According to r²SCAN+rVV10, LiGdTe₂ (space group R-3m, #166) has a barycentre of the filled part of the Te 5p band referenced to the valence band edge E_v of -1.92 eV.

At the r²SCAN+U level, La₂FeGeO₆ (space group P-1, #2) shows a m_e* of 9.30 m_0.